First-principles data

crystal; space group; case; method; E_g (r2SCAN starting point of G0W0) [eV]
K3NaAg4(NO3)4F4; Pm; start: r²SCAN; derived from DFT (r2SCAN); 1.91
LiBi₂OsO₆; No. 146; start: r²SCAN; DFT (r2SCAN); 1.09
Rb₂AgO(NO₃); No. 25; -; derived from DFT (r2SCAN); 0.49
Rb₆PbMgSc₄S₁₂; No. 2; start: r²SCAN; derived from DFT (r2SCAN); 0.86
distorted infinite-layer CaFeO₂; -; start: r²SCAN; DFT (r2SCAN); 1.19
Cs₄Ag₂WSiS₈; No. 5; start: r²SCAN; derived from DFT (r2SCAN); 1.43
Na₂Se₂O₇; No. 2; -; derived from DFT (r2SCAN); 3.99
Rb₄Ti₂NH₂OF₁₅; No. 1; start: r²SCAN; derived from DFT (r2SCAN); 2.96
Y₆ZnGe₂S₁₄; No. 143; -; derived from DFT (r2SCAN); 2.52
Al₂WO₆; No. 162; -; derived from DFT (r2SCAN); 2.81
BaV₂O₂F₈; No. 177; start: r²SCAN; derived from DFT (r2SCAN); 3.92
delafossite CuFeO₂; -; start: r²SCAN; DFT (r2SCAN); 0.49